ScAuGa (space group P63/mmc), (11-20) surface, 4.4 Å film
functional: HSE
remark: doubtful
vacuum work function: 4.18 eV

alpha-molybdenum diboride(11-20) (space group P6/mmm), 4.5 Å film
functional: DFT-LDA
vacuum work function: 5.67 eV

Ir5Pt(010) (space group Cmmm), 11.6 Å film
functional: r²SCAN
vacuum work function: 5.63 eV

AgPd2Ti2(100) (space group P4/mbm), 11.1 Å film
functional: HSE
vacuum work function: 3.91 eV

Pt5Ti, (100) slab, about 10 Å thick, with Ir for the outermost Pt
functional: vdW-DF-cx
vacuum work function: 4.76 eV

PtZn3 (space group I4/mmm), (100) surface, 9.5 Å film
functional: GGA-PBEsol
vacuum work function: 4.59 eV

TiRuIrAl (space group F-43m), (110) surface, 8.5 Å film
functional: HSE
vacuum work function: 4.49 eV

MoAl, (100) film, about 8 Å thick, with Si for the outermost Al
functional: r²SCAN
vacuum work function: 4.13 eV

ordered Hf0.25Zr0.25Ti0.5N(11-20) (space group R-3m), 4.7 Å film
functional: BLYP
vacuum work function: 2.57 eV

Cr2NRh(11-20) (space group R3m), 5.4 Å film
functional: r2SCAN+rVV10
remark: doubtful
vacuum work function: 4.43 eV

Mo3Se8Ta (space group Pm), 2D sheet, 2 layers
functional: DFT-LDA
vacuum work function: 5.44 eV

Mg3Pt7(100) (space group C2/m), 13.9 Å film
functional: r²SCAN
vacuum work function: 4.13 eV

AlB2-type hafnium diboride(10-11), 14.9 Å film
functional: r²SCAN
vacuum work function: 4.29 eV
measured: HfB2 (P6/mmm): work function 3.85 eV

Ti4VIr3 (space group I4/mmm), (100) surface, 4.3 Å film
functional: r2SCAN+SOC
remark: doubtful
vacuum work function: 4.39 eV

HfInIr2(100) (space group I4/mmm), 8.6 Å film
functional: optB88-vdW
vacuum work function: 4.51 eV

GeSi2Ti3Zr3(10-10) (space group P-62m), 18.2 Å film
functional: GGA-PBEsol
vacuum work function: 3.69 eV

ditantalum silicide (Ta2Si) (space group Pnma), (100) face, 10.1 Å film
functional: HSE12s
vacuum work function: 3.72 eV

Co3Si(100) (space group Cmcm), 9.3 Å film
functional: r²SCAN
vacuum work function: 4.60 eV

titanium disulfide (TiS2) (space group C2/m), 2D sheet, 1 layer
functional: DFT-LDA
vacuum work function: 5.98 eV

Ta2Ti(110) (space group I4/mmm), 11.6 Å film
functional: TASK
vacuum work function: 4.44 eV

Ag2Al(100) (space group P4/nmm), 4.3 Å film
functional: r2SCAN+SOC
vacuum work function: 4.29 eV

Pd2PtSn2(100) (space group Cmc2_1), 4.3 Å film
functional: r²SCAN
vacuum work function: 4.60 eV

La6NS2Se3(010) (space group C2/m), 6.1 Å film
functional: GGA-PBEsol
vacuum work function: 2.86 eV

ordered InP0.25As0.5Sb0.25(100) (space group I-42m), 12.3 Å film
functional: GGA-PBEsol
vacuum work function: 4.69 eV